CuMnCr2O6 (R3) by r²SCAN+U -> magnetisation μ0M 0.96 T, spin polarization P at the Fermi energy 100 %
Co3FeN4 (I-42m) by DFT (r2SCAN) -> magnetisation μ0M 0.20 T, spin polarization P at the Fermi energy -3 %
Gd3Ru (Pnma, #62) by DFT (r2SCAN) -> magnetisation μ0M 2.41 T, spin polarization P at the Fermi energy -2 %
Sr3Ir7Zn2 (R-3m, #166) by DFT (r2SCAN) -> magnetisation μ0M 0.050 T, spin polarization P at the Fermi energy -26 %
hollandite KCr4O8 by r²SCAN+U -> magnetisation μ0M 0.75 T, spin polarization P at the Fermi energy 100 %; vs observed: saturation moment per atom = 0.68 μB
Mg2CoTa2O8 (C2/c) by r²SCAN+U -> magnetisation μ0M 0.24 T
YNi4Rh (F-43m, #216) by DFT (r2SCAN) -> magnetisation μ0M 0.40 T, spin polarization P at the Fermi energy -66 %
RbCuMnCl5 (C2/c) by r²SCAN+U+rVV10 -> magnetisation μ0M 0.23 T
Sr8Mg2Ga (C2/m) by DFT (r2SCAN) -> magnetisation μ0M 0.021 T, spin polarization P at the Fermi energy -47 %
PbEu2S3 (P-3m1, #164) by r²SCAN+rVV10 -> magnetisation μ0M 1.06 T, spin polarization P at the Fermi energy 100 %
EuInCl3 (Cmcm, #63) by r²SCAN+rVV10 -> magnetisation μ0M 0.55 T
Ce2CoRu3 (R-3m) by DFT (r2SCAN) -> magnetisation μ0M 0.20 T, spin polarization P at the Fermi energy -49 %
Sr4Cu6F19 (I23, #197) by r²SCAN+U -> magnetisation μ0M 0.16 T, spin polarization P at the Fermi energy -100 %
Ta3V7Si6 (P-62m, #189) by DFT (r2SCAN) -> magnetisation μ0M 0.17 T, spin polarization P at the Fermi energy 13 %
Fe2CoPt (I4/mmm) by DFT (r2SCAN) -> magnetisation μ0M 1.90 T, spin polarization P at the Fermi energy -63 %
RbNiVS3 (P21/m) by DFT (r2SCAN) -> magnetisation μ0M 0.023 T, spin polarization P at the Fermi energy 74 %
Na3PuBr6 (R3, #146) by r²SCAN+U -> magnetisation μ0M 0.18 T
CeEuTe4 (P4mm) by r²SCAN+rVV10 -> magnetisation μ0M 0.48 T, spin polarization P at the Fermi energy 84 %
PuZnPN (R-3m, #166) by DFT (r2SCAN) -> magnetisation μ0M 0.71 T, spin polarization P at the Fermi energy 100 %
MnNi6Rh2 (C2/m, #12) by DFT (r2SCAN) -> magnetisation μ0M 1.06 T, spin polarization P at the Fermi energy -48 %
CrZrTe4 (P2/m, #10) by r²SCAN+rVV10 -> magnetisation μ0M 0.18 T, spin polarization P at the Fermi energy 39 %
Zr2PdGa3 (P63/mmc, #194) by DFT (r2SCAN) -> magnetisation μ0M 0.18 T, spin polarization P at the Fermi energy -30 %
Li3Cu4F12 (Im-3, #204) by DFT (r2SCAN) -> magnetisation μ0M 0.29 T, spin polarization P at the Fermi energy -100 %
Ba4ZnGa3 (Pmm2) by DFT (r2SCAN) -> magnetisation μ0M 0.036 T, spin polarization P at the Fermi energy -7 %